Simulation summary

Task: estimate the DFT (r2SCAN) result for orthorhombic Y2O5C in #63.
Answer: hole effective mass along c 1.1 m_0, b-axis hole effective mass 2.0 m_0 and mh* along a 3.2 m_0

Task: estimate the DFT (r2SCAN) result for trigonal Zr2HfLi6N6 in #162.
Answer: mh* (ab plane) 0.45 m_0 and hole effective mass along c 3.2 m_0